DFT (r2SCAN) gives Co substituting for Ni in Pt2Ni2GeSi (P4mm) (1 in 8) an energy of substitution of 0.43 eV. MACE-MPA-0 (machine-learned potential) gives a Rh-on-Ga substitution (RhGa) in wurtzite GaN (P63mc, no. 186) (1 out of 18) an energy of substitution of 4.62 eV. hybrid DFT (HSE06) gives an Al-on-Ga substitution (AlGa) (site 1 of 3) in La2Au3ZnGa4 (P-4m2, no. 115) (1 out of 16) an energy of substitution of -0.24 eV. hybrid DFT (HSE06) gives a Ta-on-Ti substitution (Ta_Ti) in TiV3In2C2 (P3m1, no. 156) (1 out of 4) (remark: doubtful: it includes the strain energy of another functional's geometry) an energy of substitution of 0.60 eV. hybrid DFT (HSE06) predicts that Pt substituting for Ir in Y2IrPd3Ga4 (P-4m2) (1 in 4) has an energy of substitution of -0.57 eV. hybrid DFT (HSE06) gives a Hf-on-Y substitution (HfY) in YNiAl5 (P4/mmm, no. 123) (1 out of 4) an energy of substitution of 0.24 eV. r²SCAN+rVV10 gives Zr substituting for Ta (site 1 of 2) in 6R-TaSe2 (R3m) (1 in 8) an energy of substitution of -1.68 eV. DFT (PBEsol) predicts that a Bi-on-Ta substitution (BiTa) in trirutile-type NiTa2O6 (1 out of 8) has an energy of substitution of 7.37 eV.